Calculated properties

Compound  Space group  System  Functional  Remark  Result
Nb3MoCo8  #156  Cu substitutional on Co (site 4 of 4), 12.5% Cu substitution  PBEsol+SOC  -  electronic density of states near the Fermi level (within about 0.4 eV) 1.508 states/eV per atom; total spin moment m_s of the cell 6.66 μ_B; max. atomic spin moment m_s 1.215 μ_B; magnitude of the largest atomic orbital magnetic moment 0.073 μ_B
CoPdSi  P4/nmm  neutral Pd vacancy, 24-atom cell  DFT-r2SCAN  -  electronic density of states near the Fermi level (within about 0.4 eV) 0.831 states/eV per atom
SnCd3TeSe3  #42  -  DFT-r2SCAN  -  electronic density of states near the Fermi level (within about 0.4 eV) 0.145 states/eV per atom
Mn2CoS6  #12  -  r²SCAN+rVV10  -  electronic density of states near the Fermi level (within about 0.4 eV) 0.400 states/eV per atom; spin polarization around the Fermi energy 33.12 %; max. atomic spin moment m_s 3.036 μ_B
U4Te3O4  #139  -  PBEsol+SOC  doubtful  electronic density of states near the Fermi level (within about 0.4 eV) 1.753 states/eV per atom
MnGaGe  P4/nmm  Co substituting for Ge, 1 in 8  DFT-PBEsol  -  electronic density of states near the Fermi level (within about 0.4 eV) 0.494 states/eV per atom; spin polarization around the Fermi energy -15.27 %; total spin moment m_s of the cell 15.78 μ_B; max. atomic spin moment m_s 2.033 μ_B
TaNb4Se2S2  #12  Br substitutional on S, 1 in every 6 substituted  DFT-HSE06  -  electronic density of states near the Fermi level (within about 0.4 eV) 0.393 states/eV per atom
Zr2WTiTe8  P-1  Sc substituting for Zr, 1 in 6  DFT-HSE06  -  electronic density of states near the Fermi level (within about 0.4 eV) 0.386 states/eV per atom
CaCr2B6  #71  neutral B-site vacancy (site 2 of 2), periodic cell with 27 atoms  DFT-PBEsol  -  electronic density of states near the Fermi level (within about 0.4 eV) 0.475 states/eV per atom; spin polarization around the Fermi energy 1.07 %; total spin moment m_s of the cell 0.510 μ_B; max. atomic spin moment m_s 0.350 μ_B
anti-ThCr2Si2-type La2BiO2  -  N substitutional on O, 1 in every 10 substituted  DFT-r2SCAN  -  electronic density of states near the Fermi level (within about 0.4 eV) 0.167 states/eV per atom
Sr2CaLaIr  P4/mmm  -  vdW-DF  -  electronic density of states near the Fermi level (within about 0.4 eV) 0.742 states/eV per atom
MoCo3Si4  R3  neutral N interstitial, 32-atom cell  DFT-PBEsol  -  electronic density of states near the Fermi level (within about 0.4 eV) 0.698 states/eV per atom